Simulation summary

Formula  Space group  Theory  Magnetic moment per atom [μ_B/atom]
Mn2SnTiO6  No. 146  DFT (LDA)  0.00
CaCrNbO5  C2/c  PBE+U  0.00